Crystal & Space group & System & Method & Remark & Result & observed \\
\hline
Fr2PdBr6 & Fm-3m & - & r2SCAN+D3(BJ)+SOC & - & computed band-gap energy 1.1 eV & - \\
ordered Sc4Se2.5S0.5 & Immm & - & r2SCAN & - & average volume per atom 22 Å3/atom & - \\
Fe4Pt3Ni7 & P4/mmm & - & PBEsol & - & density of states within about 0.4 eV of the Fermi energy 1.128 states/eV per atom; spin polarization around the Fermi energy -42.01 %; largest local spin magnetic moment μ_spin 2.715 μB & - \\
ordered ZnS0.375Te0.625 & Pm & neutral S monovacancy (V_S) (site 3 of 3), 32-atom cell, from the pure elements & HSE06 & doubtful: it includes the strain energy of another functional's geometry & formation enthalpy 3.8 eV & - \\
ferroelectric LiNbO3 & R3c & S substituting for O, 1 in 24 & r2SCAN0 & doubtful: the cell isn't fully relaxed & computed widest band gap in the vicinity of the Fermi level 4.252 eV; computed energy separation between the highest filled and lowest empty states 4.252 eV & undoped LiNbO3 (trigonal, R3c): band gap = 4.2 eV (single crystal) \\
Ti5Ge3 & P63/mcm & Li substituting for Ge, 16.7% Li & HSE03 & - & density of states within about 0.4 eV of the Fermi energy 0.624 states/eV per atom & - \\
RaPo & Fm-3m & - & PBEsol & - & one-third of the trace of the high-frequency dielectric tensor 6.936; n_avg (long-wavelength limit, mean over directions) 2.634; birefringence Δn (n_e − n_o) 0.000 & - \\
Hf10NiPd & C2/m & - & SevenNet-0 (machine-learned potential) & doubtful: it relaxed to a cell whose proportions differ from the given one's by over 8% & formation energy from the elements -0.2 eV/atom & - \\
O1-NiO2 & P-3m1 & Ni-site Cu (Cu_Ni), 1 in 9 & r2SCAN+D3(BJ) & - & ΔE_sub 2.3 eV & - \\
CaSn2 & - & thin film exposing the (10-10) face, about 12 Å thick, with Ga for the outermost Sn & LDA & - & work function Φ 4.2 eV & - \\
Sc4ZrRh5 (110) surface & P4/mmm & 9.0 Å film & HSE03 & doubtful: it includes the strain energy of another functional's geometry & surface energy per unit area 1.7 J m-2 & - \\
Ti2Ru (010) surface & Cmcm & 19.8 Å film & vdW-DF-cx & - & density of states within about 0.2 eV of the Fermi energy 1.010 states/eV per atom & - \\